First-principles data

scheelite-type LiBiF$_4$, sulfur-on-fluorine substitution (S$_{F}$), 1 in 16 | LMBJ | total magnetic moment per cell: 1 μB | largest local magnetic moment (spin contribution): 0.721 μB
WMoS$_3$Se, indium-on-tungsten substitution (In$_{W}$) in a sheet, 1 in 6 | r²SCAN (remark: doubtful: the moment doesn't fit the electron count, so bands are partly filled on this k-mesh) | total magnetic moment per cell: 1.5 μB | largest local magnetic moment (spin contribution): 0.369 μB